First-principles data

freestanding (11-20)-oriented film of wurtzite ZnO (P63mc, 10 cation layers thick), with 1 × (3 O replaced by 2 N) on each face per 29 Å² cell; r²SCAN+rVV10 (remark: not checked against measurements); effective coordination number in cation layer 1 (counted from the surface, mean of both faces): 2.0; effective coordination number in cation layer 2 (counted from the surface, mean of both faces): 3.0; effective coordination number in cation layer 3 (counted from the surface, mean of both faces): 4.0; effective coordination number in cation layer 4 (counted from the surface, mean of both faces): 4.0; effective coordination number in cation layer 5 (counted from the surface, mean of both faces): 4.0
H atom transfer from adsorbed AlH(CH3)2 to the Al-terminated θ-CuAl2(001) surface, leaving Al(CH3)2*; optB88-vdW//rev-vdW-DF2 (remark: this method puts whole depositions too far uphill); reaction energy (each species adsorbed separately): 0.48 eV
Cu interstitial in a-Y2O3, Fermi level at mid-gap; HSE06 on r²SCAN geometries (remark: not checked against measurements; a learned potential made the glass); most stable charge state: 1 e
Rh(111) under 1.5% of biaxial compression; r²SCAN+rVV10 (remark: the slab's magnetism may be an artefact); work function: 5.27 eV
the reaction SiHF2* → SiF2* + H* on Mo(321); RPBE//rev-vdW-DF2; activation barrier from the adsorbed reactant: 0.15 eV
2H-MoS2 (P6_3/mmc), H in an interstitial position next to Cl at the S position, 2H polytype, at the measured lattice, charge 0, atom: Mo with 1 H at 1.62 Å and 5 S at 2.38 to 2.39 Å, 1.6 Å from the defect; DFT-r2SCAN; Bader charge of Mo (ground state): 1.17 e; change in the Bader charge of Mo (from the perfect crystal): -0.07 e
reaction W((CH3)3CN)2(CH3NCH2)(N(CH3)2)* → W((CH3)3CN)2(N(CH3)2)* + CH3NCH2* on Si-terminated tetragonal WSi2(112); harmonic transition-state theory on r²SCAN+rVV10//rev-vdW-DF2 (remark: the same calculation in rev-vdW-DF2 missed its lab check on barriers; the surface itself rearranges; the barrier may be too low, as DFT didn't follow the whole path); log10 of the backward rate constant in s⁻¹ (300 °C, per site at unit coverages): 1.3
Ta4N3 (I4/mmm), W hopping between interstitial positions, an ordered alloy; DFT-r2SCAN; Bader charge of W (at the transition state): -0.05 e; magnetic moment of W (at the transition state): 0.0 μB; relaxation volume (at the transition state): 25.8 Å³; shortest W-N distance (at the transition state): 2.20 Å; shortest W-Ta distance (at the transition state): 2.36 Å
aqueous conversion of [Ti(C5HF6O2)(OH)3(H2O)] (distorted octahedral, singlet, ligand bound by 2 carbonyl O) to [TiO(C5HF6O2)(OH)(H2O)] (square pyramidal, singlet, ligand bound by 2 carbonyl O), balanced by liquid water; ligand, in any protonation state: hexafluoroacetylacetonate; LC-ωPBE-D3(BJ)/SMD//B3LYP-D4 with no outer waters (remark: not checked against measurements); standard Gibbs energy change at 25 °C: 9.4 kJ/mol
amorphous InGaZnO4, O atom (neighbours Ga at 1.96 Å (which has 5 O), Ga at 2.07 Å (5 O), In at 2.21 Å (5 O), In at 2.22 Å (6 O); 3.74 Å from the defect) at interstitial H (charge -1; as H on metal; nearest metals Ga at 1.7 Å, Zn at 1.8 Å, Ga at 2.9 Å, Zn at 2.9 Å and Ga at 3.2 Å); LAK ΔSCF on r²SCAN geometries (remark: not checked against measurements; a learned potential made the glass; usually not the lowest form at this charge; without the cell's charged background, about 0.2 eV higher per unit of positive charge); core-level O 1s binding-energy shift (relative to its element's mean in the defect-free film): -0.11 eV
the aqueous reaction HCl + Si(OH)3(OSi(OH)3) → SiCl(OH)3 + Si(OH)4, undissociated molecules at 1 mol/L in pure water, no explicit solvent; PBE0-D3(BJ)/SMD//B3LYP-D4 (remark: checked against only a few measurements); Gibbs energy of reaction at 25 °C: 4.8 kJ/mol
bare Co(0001), C atom (in C8H10O2Ru; bonded to O and Ru, and to 3 Co of the surface; one of 2 alike) of the adsorbed product of the step Ru(dmbd)(CO)3 → Ru(dmbd)(CO)2* + CO* (dmbd = 2,3-dimethylbutadiene), coverage 1.19 per nm²; PBEsol ΔSCF on r²SCAN+rVV10 geometries (remark: not checked against measurements; the product may have lower forms); core-level C 1s binding-energy shift (relative to C bonded to O and Ru in gaseous Ru(dmbd)(CO)3, after adding the adsorbate-free surface's work function): -2.40 eV